Calculated properties

TbLuCl6 (P-6) | vdW-DF-cx | D_calc 4.99 g/cm^3 | energy above the convex hull of competing phases 24 meV atom⁻¹
CuPtSc (Pmma) | r2SCAN | total magnetic moment per atom 0.0 μB/atom
Al5LaSc4 (R-3m), spin polarisation off | r2SCAN | D_calc 3.61 g/cm^3 | cohesive energy (E_coh) 4.20 eV atom⁻¹ | density of states at the Fermi level 0.368 per eV per atom
BaCs2I6Sr (P21/m) | r2SCAN+rVV10 | formation energy per atom -1.9 eV atom⁻¹
Li2MnOS (P4/mmm) | r2SCAN | max. atomic moment 3.89 μB | volume magnetization μ0M 0.00 T | min(E_non-FM) − EFM -126 meV per magnetic atom
BiCuYb (P63mc) | PBE | formation energy per atom -0.4 eV atom⁻¹
Cs6Fe4O9 (C2) | r2SCAN+rVV10 | formation energy per atom -1.7 eV atom⁻¹
KNi2O4 (R-3m) | r2SCAN+U | formation energy per atom -1.1 eV atom⁻¹